formula & space group & case & theory & remark & result & measured \\
\hline
monoclinic MnFe3Co4 & Cm, No. 8 & under biaxial strain of +2.4% in the (001) plane & GGA-PBEsol & - & net magnetic moment μ 2.15 μB per atom & - \\
orthorhombic Cs2MnS2 & Ibam, No. 72 & uniaxial [001] strain of +1% & GGA-PBE & - & net magnetic moment μ 1.00 μB per atom & - \\
Au2InAl3 & Fmm2 & - & MACE-MPA-0 (machine-learned potential) & - & volume 19.0 A^3/atom & - \\
orthorhombic Li2CdSnS4 & Pmn21, No. 31 & ε_biax = +3% in the (010) plane, all other strains zero & HSE06@PBE & - & computed lowest direct bandgap 2.781 eV & unstrained Li2CdSnS4 (orthorhombic, Pmn21): band gap 3.26 eV \\
B-phase vanadium(IV) oxide & - & under uniaxial strain of -3% in the [100] direction, other dimensions fixed & GGA-PBEsol & - & density of states within about 0.4 eV of the Fermi energy 0.423 states/eV per atom; spin polarization near E_F 73.95 %; maximum spin magnetic moment on a single atom 1.113 μB; E_strained − E_unstrained 9.783 meV atom⁻¹; axial stress under uniaxial loading (tensile positive) -9.062 GPa & - \\
tetragonal CsRbOs4O12 & I-4m2, No. 119 & - & GGA-PBE & doubtful: it includes the strain energy of another functional's geometry & ΔE_f -1.23 eV atom⁻¹ & - \\
Cu2InAlO4 & P2/m & - & SevenNet-l3i5+D3(BJ) (machine-learned potential) & - & ΔE_f -1.56 eV atom⁻¹ & - \\
dibismuth tritelluride & - & 2D form & revPBE+D3(BJ) & - & E_vac − E_CBM 4.15 eV & - \\
tetragonal Cu2MnSiTe4 & I-42m, No. 121 & under 4 GPa pressure & GGA-PBEsol & - & density of states within about 0.2 eV of the Fermi energy 0.193 states/eV per atom; spin polarization near E_F -0.77 %; maximum spin magnetic moment on a single atom 3.905 μB & - \\
Sr2Zr2O3Te3 & Pmmm & - & SevenNet-0 (machine-learned potential) & - & lowest Γ-point phonon frequency excluding acoustic modes (imaginary reported as negative) -389.2 cm-1 & - \\
rhombohedral ScZnInO4 & R3m, No. 160 & - & PBE+U & - & average electron effective mass 0.28 mₑ & - \\
Ga2TeSe & P-6m2 & - & PET-MAD-S 1.6+D3(BJ) (machine-learned potential) & - & lowest Γ-point phonon frequency excluding acoustic modes (imaginary reported as negative) 16.71 cm-1 & - \\
ordered MoS0.5Se1.5 & - & 2D form, in-plane strain: -1.6%, biaxial & Stillinger-Weber (force field) & - & E_strained − E_unstrained 6.708 meV atom⁻¹; mean in-plane 2D stress (positive = tensile) -2.262 N/m & - \\
orthorhombic NaY2CuS4 & Cmcm, No. 63 & - & GGA-PBEsol & - & ΔE_f -1.68 eV atom⁻¹ & - \\
orthorhombic In2AlAsSb2 & F222, No. 22 & under biaxial strain of +1.5% in the (001) plane & PET-OMat-S (machine-learned potential) & - & E_strained − E_unstrained 2.954 meV atom⁻¹; ⟨σ_∥⟩ (tension positive) 1.254 GPa & - \\
Fe2Co3Ag3 & P4mm & - & GGA-PBE & doubtful & spin polarization near E_F -50.84 % & - \\